Relaxed structures from a DFT study of these cases:
- bulk tetragonal (P4mm) PbZr0.5Ti0.5O3; ordered alloy, stress-free
- bulk fcc Cu; stress-free
- a shorted capacitor of tetragonal (P4mm) PbZr0.5Ti0.5O3 (001) between Cu(001) electrodes; 16 cation planes thick, ending in (Zr,Ti)O2 below and PbO above, ordered alloy, fcc Cu strained to fit the film, single domain

They can include metastable forms, forms that only their symmetry keeps from distorting, and reference structures, such as a clean host or a free molecule. Many lattices were held, and may come from another functional. Learned potentials proposed many of the starting structures, and made any amorphous part.

A periodic stack of film and electrode (30 Cu, 48 O, 16 Pb, 8 Ti and 8 Zr atoms), relaxed in r2SCAN+rVV10 with its third lattice vector free, with forces of up to 0.13 eV/Å left:
110
Lattice="5.6398 0 0 0 5.6398 0 0.564 1.6919 45.8462" pbc="T T T"
Pb 2.842 2.806 0.025
Pb 0.017 5.616 0.025
O 1.371 1.43 1.608
O 4.276 1.456 1.611
O 1.389 4.164 1.609
O 4.303 4.182 1.613
Zr 2.839 5.623 1.945
Ti 5.661 2.799 1.982
O 5.673 2.788 3.742
O 2.853 5.608 3.925
Pb 2.853 2.788 4.298
Pb 5.673 5.608 4.298
O 1.394 1.427 5.867
O 4.311 1.427 5.866
O 1.394 4.15 5.866
O 4.311 4.15 5.866
Ti 5.673 2.788 6.244
Zr 2.853 5.608 6.184
O 5.673 2.788 8.001
O 2.853 5.608 8.175
Pb 2.853 2.788 8.554
Pb 5.673 5.608 8.554
O 1.394 1.427 10.12
O 4.311 1.427 10.119
O 1.394 4.15 10.12
O 4.311 4.15 10.12
Zr 2.853 5.608 10.435
Ti 5.673 2.788 10.498
O 5.673 2.788 12.255
O 2.853 5.608 12.427
Pb 2.853 2.788 12.807
Pb 5.673 5.608 12.807
O 1.394 1.427 14.373
O 4.311 1.427 14.373
O 1.394 4.15 14.373
O 4.311 4.15 14.373
Zr 2.853 5.608 14.687
Ti 5.673 2.788 14.751
O 5.673 2.788 16.509
O 2.853 5.608 16.679
Pb 2.853 2.788 17.06
Pb 5.673 5.608 17.06
O 1.394 1.427 18.625
O 4.311 1.427 18.625
O 1.394 4.15 18.626
O 4.311 4.15 18.627
Zr 2.853 5.608 18.94
Ti 5.673 2.788 19.004
O 5.673 2.788 20.762
O 2.853 5.608 20.932
Pb 2.853 2.788 21.31
Pb 5.673 5.608 21.31
O 1.394 1.427 22.895
O 4.311 1.427 22.888
O 1.394 4.15 22.862
O 4.311 4.15 22.855
Zr 2.853 5.608 23.194
Ti 5.673 2.788 23.251
O 5.673 2.836 25.008
O 2.901 5.538 25.184
Pb 2.87 2.758 25.549
Pb 5.658 5.532 25.549
O 1.429 1.394 27.014
O 4.339 1.388 27.025
O 1.411 4.109 27.175
O 4.332 4.117 27.189
Zr 2.85 5.573 27.439
Ti 5.684 2.712 27.46
O 5.784 2.456 29.226
O 3.012 5.989 29.421
Pb 2.588 2.645 29.872
Pb 5.362 5.749 29.888
Cu 2.748 5.753 32.223
Cu 3.862 3.457 32.329
Cu 0.466 4.601 32.344
Cu 5.007 1.232 32.36
Cu 1.594 2.358 32.369
Cu 3.304 1.77 34.094
Cu 5.556 2.914 34.107
Cu 2.181 4.06 34.078
Cu 4.414 5.163 34.082
Cu 1.067 6.285 34.093
Cu 1.625 2.34 35.872
Cu 3.865 3.463 35.879
Cu 0.49 4.598 35.867
Cu 2.755 5.727 35.889
Cu 5.002 6.851 35.871
Cu 5.56 2.905 37.642
Cu 2.176 4.012 37.647
Cu 4.458 5.165 37.647
Cu 1.076 6.273 37.646
Cu 3.319 1.769 37.717
Cu 1.537 2.369 39.437
Cu 3.935 3.549 39.434
Cu 2.715 5.616 39.437
Cu 5.108 6.789 39.437
Cu 0.509 4.581 39.558
Cu 3.326 1.759 40.813
Cu 5.467 2.851 41.324
Cu 2.243 3.888 41.338
Cu 4.437 5.257 41.334
Cu 1.2 6.292 41.345
O 5.058 2.956 43.229
O 2.132 3.397 43.229
O 4.621 5.663 43.232
O 1.683 6.108 43.231
Zr 3.379 1.702 43.55
Ti 0.56 4.519 43.645
O 0.563 4.517 45.397
O 3.391 1.689 45.493

A periodic stack of film and electrode (30 Cu, 48 O, 16 Pb, 8 Ti and 8 Zr atoms), relaxed in r2SCAN+rVV10 with its third lattice vector free, with forces of up to 0.13 eV/Å left:
110
Lattice="5.6398 0 0 0 5.6398 0 0.564 1.6919 45.3952" pbc="T T T"
Pb 2.785 2.955 0.049
Pb 5.463 5.611 0.044
O 1.317 1.463 1.589
O 4.292 1.459 1.608
O 1.333 4.128 1.616
O 4.294 4.133 1.663
Zr 2.761 5.667 1.86
Ti 5.623 2.799 2.102
O 5.642 2.782 3.846
O 2.819 5.62 3.88
Pb 2.8 2.829 4.304
Pb 5.608 5.639 4.305
O 1.354 1.446 5.878
O 4.27 1.446 5.874
O 1.354 4.169 5.87
O 4.27 4.169 5.868
Ti 5.632 2.807 6.245
Zr 2.812 5.627 6.168
O 5.632 2.807 8.006
O 2.812 5.627 8.161
Pb 2.812 2.807 8.54
Pb 5.632 5.627 8.54
O 1.354 1.446 10.111
O 4.27 1.446 10.111
O 1.354 4.169 10.111
O 4.27 4.169 10.112
Zr 2.812 5.627 10.419
Ti 5.632 2.807 10.484
O 5.632 2.807 12.244
O 2.812 5.627 12.413
Pb 2.812 2.807 12.786
Pb 5.632 5.627 12.786
O 1.354 1.446 14.357
O 4.27 1.446 14.358
O 1.354 4.169 14.357
O 4.27 4.169 14.357
Ti 5.632 2.807 14.732
Zr 2.812 5.627 14.665
O 5.632 2.807 16.491
O 2.812 5.627 16.66
Pb 2.812 2.807 17.033
Pb 5.632 5.627 17.033
O 1.354 1.446 18.604
O 4.27 1.446 18.604
O 1.354 4.169 18.604
O 4.27 4.169 18.604
Zr 2.812 5.627 18.912
Ti 5.632 2.807 18.978
O 5.632 2.807 20.738
O 2.812 5.627 20.906
Pb 2.812 2.807 21.279
Pb 5.632 5.627 21.279
O 1.354 1.446 22.849
O 4.27 1.446 22.85
O 1.354 4.169 22.849
O 4.27 4.169 22.85
Ti 5.632 2.807 23.223
Zr 2.812 5.627 23.159
O 5.632 2.807 24.983
O 2.812 5.627 25.152
Pb 2.812 2.807 25.519
Pb 5.632 5.627 25.519
O 1.354 1.438 27.091
O 4.269 1.448 27.081
O 1.364 4.165 27.092
O 4.277 4.173 27.082
Zr 2.818 5.628 27.406
Ti 5.636 2.808 27.451
O 5.624 2.801 29.211
O 2.845 5.623 29.41
Pb 2.842 2.817 29.73
Pb 5.648 5.645 29.732
O 4.38 1.367 31.298
O 1.448 1.529 31.256
O 4.212 4.078 31.295
O 1.292 4.242 31.258
Ti 5.663 2.814 31.63
Zr 2.831 5.631 31.653
Cu 3.979 3.474 33.947
Cu 5.032 6.813 33.946
Cu 1.681 2.229 33.956
Cu 0.638 4.517 33.962
Cu 2.828 5.669 34.229
Cu 5.65 2.847 35.742
Cu 3.403 1.767 35.784
Cu 2.269 3.931 35.79
Cu 4.571 5.1 35.785
Cu 1.094 6.241 35.789
Cu 2.834 5.67 37.539
Cu 1.696 2.283 37.567
Cu 3.979 3.425 37.571
Cu 0.59 4.533 37.565
Cu 5.082 6.804 37.57
Cu 3.397 1.727 39.342
Cu 2.287 3.969 39.348
Cu 1.155 6.244 39.348
Cu 5.651 2.843 39.367
Cu 4.522 5.12 39.353
Cu 0.588 4.549 41.043
Cu 1.736 2.26 41.181
Cu 3.936 3.393 41.181
Cu 2.87 5.689 41.167
Cu 5.077 6.836 41.177
Cu 5.693 2.88 42.892
Cu 2.264 4.007 42.893
Cu 4.545 5.084 42.871
Cu 1.133 6.233 42.88
Cu 3.405 1.728 43.143
O 0.556 4.587 44.011
O 3.537 7.151 45.104
